Simulation summary

Crystal; Case; Method; Remark; Result
free-standing ZrO2 slab (parent phase: monoclinic P21/c, orientation: (011), cation layers: 5); bare; one-shot HSE06 on r²SCAN+rVV10 orbitals and geometries; "not checked against measurements; the k-mesh can miss a band edge"; "bulk-referenced EA on the higher-vacuum-level side of the slab 2.14 eV; electron affinity χ of the lower-E_vac face, referenced to the bulk conduction band minimum 1.75 eV"
free-standing HfO2 slab (parent phase: monoclinic P21/c, orientation: (-111), cation layers: 6); bare; r²SCAN+rVV10; "not checked against measurements; the k-mesh can miss a band edge"; electron affinity measured from the bulk E_C to the mean of the two surface vacuum levels 2.73 eV
polar o-phase (Pca21) Hf0.5Zr0.5O2 (011) film with 8 layers of metal ions and vacuum on both sides; polar axis c, Hf and Zr in alternate planes, with 3 × (O replaced by 2 F) on each face per 37 Å² cell; one-shot HSE06 on r²SCAN+rVV10 orbitals and geometries; "not checked against measurements; the k-mesh can miss a band edge"; "electron affinity of the P+ face measured from the bulk E_C 3.89 eV; electron affinity of the P− face measured from the bulk E_C 5.09 eV"
free-standing slab model of the anatase (I41/amd) TiO2 (112) surface containing 6 cation layers; with 1 × (O replaced by 2 Cl) on each face per 29 Å² cell; one-shot HSE06 on r²SCAN+rVV10 orbitals and geometries; "not checked against measurements; one-shot gaps come out too wide in this compound; the k-mesh can miss a band edge"; "mean of the top- and bottom-surface EAs 5.15 eV; computed electronic band gap (counting any surface states) 3.47 eV"
free-standing Al2O3(100) (θ parent phase, C2/m, thickness of 5 cation layers); indexed on a 11.8 × 2.9 × 5.6 Å cell, bare; r²SCAN+rVV10; "not checked against measurements; the k-mesh can miss a band edge"; "bulk-referenced EA on the higher-vacuum-level side of the slab 4.10 eV; electron affinity χ of the lower-E_vac face, referenced to the bulk conduction band minimum 1.48 eV"
free-standing rutile (P42/mnm) SnO2(110) slab with 3 cation layers; bare; one-shot HSE06 on r²SCAN+rVV10 orbitals and geometries; "not checked against measurements; a one-shot gap may be too wide; the k-mesh can miss a band edge"; "mean of the top- and bottom-surface EAs 6.13 eV; computed electronic band gap (counting any surface states) 2.29 eV"
free-standing (100) film of 7 cation layers cut from body-centred tetragonal (P42/mnm) GaN; indexed on a 5.5 × 5.5 × 3.2 Å cell, bare; one-shot HSE06 on r²SCAN+rVV10 orbitals and geometries; "not checked against measurements; the k-mesh can miss a band edge"; electron affinity measured from the bulk E_C to the mean of the two surface vacuum levels 3.33 eV
freestanding (110) film of cubic-phase CeO2 (fluorite, space group Fm-3m) with a thickness of 8 cation layers; in-plane lattice relaxed, with areas as cut, bare; r²SCAN+rVV10; "not checked against measurements; the k-mesh can miss a band edge"; electron affinity measured from the bulk E_C to the mean of the two surface vacuum levels 3.34 eV